r2SCAN on HSE06 geometries predicts that a pair made of a vanadium-for-silicon substitution and a carbon antisite on the silicon site in 4H-carborundum (4H polytype, charge 0, spin 1/2, on the quasi-cubic site of Si and the quasi-cubic site of Si, about C1 symmetry, nucleus: Si with 4 C at 1.87 to 1.89 Å, 3.14 Å from the atom with the most spin) (remark: the isotropic part lacks core polarization) has an isotropic HFCC of ²⁹Si of -35.1 MHz and a silicon-29 dipolar hyperfine coupling constant (A∥ − A_iso)/2 of -2.31 MHz. PBEsol on HSE06 geometries predicts that the antimony-sulfur pair (Sb_Si–S_Si) in diamond cubic elemental silicon (Fd-3m) (charge 0, spin 1/2, about C3v symmetry, nucleus: Si with 1 S at 2.31 Å and 3 Si at 2.33 to 2.35 Å, with the most spin, mean of 3 alike) (remark: the cell is far too small for this state; the isotropic part lacks core polarization) has an isotropic HFCC of ²⁹Si of -17.0 MHz and a silicon-29 dipolar hyperfine coupling constant (A∥ − A_iso)/2 of -7.14 MHz. DD-PBE0 on HSE06 geometries predicts that a vanadium-for-silicon substitution in orthorhombic Si2N2O (disilicon dinitride oxide) (Cmc21) (charge 0, spin 1/2, about C1 symmetry, nucleus: Si with 1 O at 1.62 Å and 3 N at 1.71 to 1.73 Å, 3.07 Å from the atom with the most spin) (remark: the isotropic part lacks core polarization) has an isotropic HFCC of ²⁹Si of -9.71 MHz and a silicon-29 dipolar hyperfine coupling constant (A∥ − A_iso)/2 of -0.72 MHz. DD-PBE0 on HSE06 geometries predicts that Si on Hf's site next to Si on Hf's site in HfSiO4 (I41/amd) (charge +2, spin 1, about C1 symmetry, nucleus: Si with 4 O at 1.60 to 1.68 Å, part of the defect, 3.99 Å from the atom with the most spin) (remark: the isotropic part lacks core polarization) has an isotropic HFCC of ²⁹Si of 0.10 MHz and a silicon-29 dipolar hyperfine coupling constant (A∥ − A_iso)/2 of -0.18 MHz.